Calculations on the reaction Ru(tmm)(CO)3 → Ru(tmm)(CO)2* + CO* (Ru(tmm)(CO)3 = tricarbonyl(trimethylenemethane)ruthenium) at a full inhibitor layer of 1-hexyne (bound by BuCCH → C6H9* + ½ H2; 6.1 per nm²) on bare Cu(111) (1.48 nm² cell, gas at 10 Pa) with transition-state theory on rev-vdW-DF2//r2SCAN+rVV10 (remark: not checked against measurements; a surface atom is drawn up, over an unknown barrier; from a constrained structure, not a true saddle; its electronic state is in doubt; with estimated vibrations) yield a Arrhenius activation energy of the reaction from the adsorbed state (250 °C) of 3.30 eV, a log10 of the rate constant of the reaction from the adsorbed state in s⁻¹ (250 °C) of -18.7 and a log10 of the reaction probability per collision (250 °C) of -35.1. Calculations on O_i defect in amorphous In-Ga-Zn oxide, cation ratio In:Ga:Zn = 3:1:2 (charge -2, as an oxide ion, with O bonded to Ga at 1.83 Å, In at 2.14 Å, In at 2.25 Å) with r²SCAN (remark: a learned potential made the glass) yield a highest harmonic wavenumber of the defect's atoms, with the host held of 641 cm-1 and a Bader charge of that O of -1.32 e. Calculations on an O atom (bonded to C and Al, and to Si of the surface) of intact adsorbed AlMe2(OiPr) on dried a-SiO2 slab with a free OH coverage of 1.4 nm⁻² and strained Si exposed at the surface (θ = 0.69 nm⁻²) with r2SCAN ΔSCF on r2SCAN+rVV10 geometries (remark: its lab check passed, but had no case like this; one small patch, and a learned potential made the glass; the surface is metastable, as it has a lower form; at best metastable, as a reacted form is lower) yield a core-level O 1s binding energy (from the vacuum level of the adsorbate-free surface, calibrated to one measured line) of 538.85 eV, a core-level O 1s binding-energy shift (relative to the substrate's own line) of 0.68 eV, an initial-state part of the O 1s shift (relative to the substrate's own line) of 1.07 eV and a final-state (screening) part of the O 1s shift (relative to the substrate's own line) of -0.39 eV. Calculations on an H atom (neighbours Zn at 1.54 Å (which has 3 O); nearest O at 2.39 and 2.63 Å) at interstitial H (charge -1; as H on metal; nearest metals Zn at 1.5 Å, Ga at 2.5 Å, Ga at 2.7 Å, In at 2.9 Å and Ga at 3.0 Å) in amorphous InGaZnO4 (cooled at 3 K/ps) with r²SCAN (remark: such values missed their lab check, which had only other elements; a learned potential made the glass; usually not the lowest form at this charge; includes a lasting rearrangement of the glass) yield a quadrupole coupling C_Q of ²H of 0.076 MHz and a field-gradient asymmetry η of 0.07. Calculations on the ligand substitution [Ga(H2O)6]³⁺ + HPO4²⁻ → [Ga(H2PO4)(OH)(H2O)4]⁺ + H2O in water (ligand, in any protonation state: phosphate) with LC-ωPBE-D3(BJ)/SMD//B3LYP-D4 with no outer waters (remark: the same calculation in ωB97M-V/SMD missed its lab check; the method's mean absolute error on like measurements is 8.8 log units) yield a log10 of the binding constant at 25 °C of 24.4. Calculations on hcp Ru(0001) with a thin melt-quenched TaN overlayer (layer areal density 43 atoms/nm², average of 2 samples, 101 Å² in-plane cell) with LAK + Boltzmann transport (remark: the same calculation in r2SCAN missed its lab check; a learned potential made the layer) yield a diffuseness 1 - p of electron scattering (share of drift momentum lost, 0 if specular) of 0.752 and an added resistivity times thickness per surface of a thick film of 5.39 μΩ cm nm. Calculations on Si impurity at the Σ5 (310)[001] symmetric tilt grain boundary in face-centered cubic Rh (substitutional at a Rh site 2.3 Å from the GB plane, one solute per 0.91 nm²) with r²SCAN (remark: this method missed its lab check) yield a segregation energy from a substitutional site in bulk Rh (negative if bound) of -0.11 eV. With r²SCAN, we obtain for tetragonal (P42/nmc) HfO2 with Sm on 18.8% of the cation sites and compensating vacancies on 4.69% of the O sites (stress-free, one quasi-random Hf26Sm6O61 cell) (remark: not checked against measurements; the tetragonal cell is distorted, and is tetragonal only on average; nearer to cubic than to tetragonal) a shortest edge of the pseudocubic cell of 5.150 Å, a middle edge of the pseudocubic cell of 5.161 Å and a longest edge of the pseudocubic cell of 5.180 Å. Calculations on a ferroelectric Pca2_1 Hf0.5Zr0.5O2(111) film sandwiched between Ru(0001) electrodes under short-circuit conditions (6 cation planes thick, ordered alloy, hcp Ru strained to fit the film, abrupt single-domain model, polarization counted from cubic fluorite, with 1/2 O added and 1/2 H added for each outermost cation at its top interface, at the bottom electrode) with TASK on r2SCAN+rVV10 geometries (remark: the same calculation in r2SCAN+rVV10 missed its lab check; includes any change in the interface's bonding) yield a change in the electron barrier on polarization switching (pointing away from the electrode minus toward it) of -0.09 eV. Calculations on substitutional Ni on the Al sublattice paired with a single Al vacancy in Al3Ni2 [P-3m1] with r²SCAN (remark: not checked against measurements; its lowest form is Ni vacancy plus 2 × Ni on Al's site) yield a binding energy (positive if they attract) (Ni vacancy and 2 × Ni on Al's site) of 0.67 eV. Calculations on a C atom (in C5H3F6O2; bonded to 2 C and O) of reacted hexafluoroacetylacetone (enol) (turned into C5H3F6O2 (with H from the slab, on Si)) on H/Si(100)-(2×1) (1 ML, one H per dimer atom) (θ = 0.85 nm⁻²) with HSE06 ΔSCF on r2SCAN+rVV10 geometries (remark: not checked against measurements; other products may be lower) yield a core-level C 1s binding-energy shift (relative to C bonded to O and 2 C in gaseous Hhfac, 1.31, 1.36 and 1.52 Å from its heavy neighbours) of -2.76 eV. With r²SCAN, we obtain for a Ga atom (with a share of the trapped electrons; neighbours O at 1.88, 1.90 and 1.92 Å; nearest metal In at 2.59 Å; 2.57 Å from the defect) at an O vacancy holding one H (charge -1; as H on metal; the missing O was bonded to 2 Ga and 1 Zn; nearest metals Zn at 1.7 Å, Ga at 1.8 Å, Ga at 2.6 Å, Zn at 2.9 Å and In at 3.2 Å) in amorphous In-Ga-Zn oxide (In:Ga:Zn = 2:1:2) (remark: not checked against measurements; a learned potential made the glass; it may ionize in a larger cell; metals trap two of the electrons, and in HSE06 such forms are almost never as stable as charge +1; includes a lasting rearrangement of the glass; without the cell's charged background, about 0.2 eV higher per unit of positive charge; with the core hole its sign may differ) an initial-state Ga 1s binding-energy shift (relative to its element's mean in the defect-free film) of 0.15 eV and an initial-state Ga 1s binding-energy shift (relative to the same atom without the defect) of -0.03 eV.